Calculations on elpasolite CLLC [Fm3̄m, #225] (with the lattice vectors of Cs₂LiYCl₆) with PBE yield a low-frequency dielectric constant of 10.

With PBEsol, we obtain for CdZnAl₄O₈ [F4̄3m, #216] a low-frequency dielectric constant of 9.